Compound & Symmetry & Method & Result \\
\hline
Y12Co6Ge & No. 204 & r²SCAN & Y 4d PDOS at EF (states/eV/Y atom) 0.47; Co 3d PDOS at EF (states/eV/Co atom) 0.41; Ge 4s PDOS at EF (states/eV/Ge atom) 0.004; Ge 4p PDOS at EF (states/eV/Ge atom) 0.097 \\
Ti2MoRh & P4/mmm & r²SCAN & shear modulus of elasticity 81.8 GPa; Young's modulus E 216 GPa; Poisson's ratio ν 0.32; D_calc 8.13 g/cm³; bulk modulus 198 GPa; universal elastic anisotropy index 0.42 \\